DFT-PBEsol gives NiPtSe2 (space group Pnnm) (on the lattice of NiPdSe2) a mean distance to the nearest neighbour of 2.473 Å and a mean distance from the Pt site to its 8 nearest neighbours of 2.615 Å.

DFT-r2SCAN gives hexagonal Zr₂BiN (space group P6₃/mmc, no. 194) a density of states within about 0.2 eV of the Fermi level of 0.436 states/eV per atom.

RPA@r²SCAN gives tetragonal Hf₄TiBN₄ (space group I4/m, no. 87) an energy of formation of -1.58 eV/atom.

HSE06+D3 gives triclinic C₂₀H₁₇N₃O₃ (space group P1, no. 1) (at 4 gigapascals) a longest distance from H to its first shell of neighbours of 1.091 Å and a change in volume of -16.65 %.

r²SCAN+SOC gives orthorhombic Ag₄Co (space group Ibam, no. 72) (+1.5% [100] uniaxial strain) a density of states within about 0.2 eV of the Fermi level of 0.433 states/eV per atom, a largest spin moment on one atom of 1.938 μB and a largest orbital moment on one atom, in size of 0.078 μB.

DFT-HSE06 gives rhombohedral In₇P₄As₃ (space group R3m, no. 160) (29% unlike-species pairs, R3m ordering) a theoretical band gap of 0.87 eV.

optPBE-vdW predicts that orthorhombic ScFeAl₂ (space group Cmcm, no. 63) (AFM, alternating (100) planes) has a density of states within about 0.4 eV of the Fermi level of 0.950 states/eV per atom and a largest spin moment on one atom of 0.000 μB.

SevenNet-l3i5 (machine-learned potential) gives tetragonal TiW₂Mn (space group P4/nmm, no. 129) ((001) biaxial strain, ε = +1.2%) a volume of 15.0 Å³/atom.

DFT-r2SCAN gives tetragonal Ti₄MoRu₃ (space group P4/mmm, no. 123) a density of states within about 0.2 eV of the Fermi level of 0.574 states/eV per atom.

DFT-r2SCAN gives MgRh4Al3 (space group I4/mmm) a density of states within about 0.4 eV of the Fermi level of 0.183 states/eV per atom and an energy relative to the P4/mmm order of 3.295 meV/atom.

DFT (LDA) gives tetragonal K₂O (potassium monoxide) (space group P4₂/mnm, no. 136) (remark: doubtful) a hole mass (harmonic mean over directions) of 3.567 m_e.

DFT-HSE06 predicts that tetragonal NiZnC₄N₄ (space group P4₂/mcm, no. 132) (at 9 gigapascals) has a density of 2.681 g/cm³, a mean distance to the nearest neighbour of 1.290 Å, a shortest distance from Ni to its first shell of neighbours of 1.798 Å, a longest distance from Ni to its first shell of neighbours of 1.798 Å and a change in volume of -22.86 %.

DFT-HSE06 predicts that triclinic BeZnSiGeAs₄ (space group P1, no. 1) has a density of 4.771 g/cm³, a mean distance to the nearest neighbour of 2.323 Å, a lattice constant a of 6.706 Å, a lattice constant b of 6.704 Å and a lattice constant c of 12.30 Å.

SevenNet-0 (machine-learned potential) gives tetragonal Na₂TeO₄ (disodium tellurate) (space group I4/mmm, no. 139) a bulk modulus of 81 GPa.

DFT-PBEsol gives hexagonal V₃AlN₂ (space group P6₃/mmc, no. 194) a density of states within about 0.4 eV of the Fermi level of 0.823 states/eV per atom, a shear modulus (Hill average) of 136.0 GPa, a Young's modulus (Hill average) of 339.2 GPa, an elastic constant C11 of 399.2 GPa, an elastic constant C12 of 139.3 GPa and an elastic constant C13 of 132.7 GPa.

r²SCAN+D3(BJ)-ATM gives orthorhombic CdZr₃S (space group Cmcm, no. 63) a volume of 20.8 Å³/atom.

PET-OMat-S (machine-learned potential) predicts that hexagonal La₃NiGa₅ (space group P-62m, no. 189) has an elastic constant C44 of 50.42 GPa, a Poisson's ratio (Hill average) of 0.316, a longitudinal speed of sound in a polycrystal of 3.761 km/s, a transverse speed of sound in a polycrystal of 1.952 km/s and an elastic Debye temperature of 230.9 K.

HSEsol predicts that AcCd2BiO6 (space group R3) (-3.6% biaxial strain in the (0001) plane) has a theoretical band gap of 2.28 eV.

DFT-r2SCAN predicts that monoclinic Pb₂ScNbO₆ (lead scandium niobate) (space group C2/m, no. 12) has a density of 8.036 g/cm³, a mean distance to the nearest neighbour of 2.128 Å, a lattice constant a of 9.900 Å, a lattice constant b of 5.743 Å, a lattice constant c of 5.787 Å and a β of the conventional cell of 125.5 °.

DFT-PBEsol predicts that orthorhombic Y₃Co₄As₄ (space group Immm, no. 71) has a volume of 16.3 Å³/atom.

rev-vdW-DF2 predicts that trigonal Hf₂TiS₆ (space group P-31m, no. 162) has a bulk modulus of 40 GPa.

DFT-PBEsol gives rhombohedral NaCdI₃ (space group R-3, no. 148) a lowest optical phonon at the zone centre (negative if imaginary) of 35.02 cm⁻¹, a mean electronic relative permittivity of 4.585, a long-wavelength refractive index (mean over directions) of 2.141 and a birefringence (extraordinary less ordinary index) of -0.058.

CHGNet 0.3.0 (machine-learned potential) predicts that NiGeF4 (space group Pmn21) (remark: without LO-TO splitting) has a top optical phonon of 474 cm-1.

DFT-r2SCAN gives tetragonal Ge₂SnS₂Te (space group I4/mmm, no. 139) an energy of formation of -0.04 eV/atom.

r²SCAN+D3(BJ) predicts that orthorhombic PtNO₂F₆ (space group Cmmm, no. 65) (at 8 gigapascals) has a density of states within about 0.2 eV of the Fermi level of 0.495 states/eV per atom, a spin polarisation near the Fermi level of -91.74 % and a largest spin moment on one atom of 0.458 μB.

PET-OMat-S (machine-learned potential) predicts that monoclinic ScVTa₂O₈ (space group P2, no. 3) ((001) biaxial strain, ε = +3%) has a volume of 12.1 Å³/atom.

DFT-PBEsol predicts that cubic Lu₄NO₃ (space group Pm-3m, no. 221) (remark: without LO-TO splitting) has a top optical phonon of 438 cm-1.

MS-PBEl gives orthorhombic C₈H₆I₂N₂ (space group Pca2₁, no. 29) a mean electron mass of 1.58 m_e.

DFT-HSE06 gives monoclinic strontium aluminate ((010) biaxial strain, ε = -1%) an onset of strong absorption (10 per μm) of 7.368 eV, a reflectance at 589 nm of 5.689 %, a refractive index at 589 nm of 1.626, an extinction coefficient at 589 nm of 0.000, a refractive index at 193 nm of 1.852 and an extinction coefficient at 193 nm of 0.010. In experiments on unstrained SrAl2O4 (P21), the refractive index is 1.649 (at 589 nm, least principal value).

DFT-r2SCAN predicts that tetragonal SrPbMo₂O₈ (space group I-4, no. 82) (-1.6% [001] uniaxial strain) has a volume of 14.7 Å³/atom.

DFT-r2SCAN gives tetragonal Al₄BP₅ (space group I-4m2, no. 119) a transverse speed of sound in a polycrystal of 4.917 km/s and an elastic Debye temperature of 613.2 K.

OFR2 predicts that orthorhombic V₂RuPt (space group Cmmm, no. 65) has a density of states within about 0.4 eV of the Fermi level of 0.805 states/eV per atom.